DFT results

Formula	Space group	Case	Method	Surface energy [J/m2]
Sr2Pt2Cd(100) slab	Immm, no. 71	4.5-Å-thick slab	PBEsol	0.8